Computed values

Within DFT (r2SCAN), an O atom (bonded to 1 In, 1 Ga and 1 Zn; 3.54 Å from the defect) at interstitial H (charge +1; as a hydroxyl; nearest metals Zn at 2.5 Å, Zn at 2.6 Å, Zn at 2.6 Å, In at 2.7 Å and In at 3.2 Å) in low-density non-crystalline InGaZnO4 (mass density 5.24 g/cm³) (remark: not checked against measurements; a learned potential made the glass; includes a lasting rearrangement of the glass; without the cell's charged background, about 0.2 eV higher per unit of positive charge; with the core hole its sign may differ) is found to have an initial-state chemical shift of the O 1s binding energy from its mean in the defect-free film of 0.06 eV and an initial-state chemical shift of the O 1s XPS binding energy from the same atom's defect-free value of 0.02 eV.